formula	space group	case	theory	remark	magnetization M [μB/atom]
monoclinic NaCo5O3F5	Cm	-1.5% uniaxial strain along [010]	GGA-PBE	not the ground state	1.07